Calculated properties

K$_2$LiBO$_3$ [C2], mercury atom occupying a boron lattice site, 1-in-4 replacement by r2SCAN meta-GGA (remark: doubtful) => mean distance from the doped site to its 3 nearest neighbours 2.074 Å
VRu$_3$ [P6$_3$/mmc], (10$\bar{1}$0) slab, 4.7 Å thick layer by HISS => density of states within about 0.2 eV of the Fermi level 0.654 states/eV per atom
Hf$_6$PtSe$_2$ [P31m], phosphorus atom occupying a selenium lattice site, 1-in-12 replacement by DFT (PBEsol) => density of states within about 0.4 eV of the Fermi level 0.562 states/eV per atom
Ba$_6$O$_5$F [C2/m], arsenic atom occupying an oxygen lattice site (site 2 of 3), 1-in-15 replacement by DFT (PBEsol) => substitution energy 4.2 eV